Computed values

| compound | symmetry | case | method | remark | surface energy σ [J/m²] |
|---|---|---|---|---|---|
| Sc₃SiSe₂(001) surface | No. 71 | thickness t = 11.5 Å | MS-PBEl | doubtful: it includes the strain energy of another functional's geometry | 0.7 |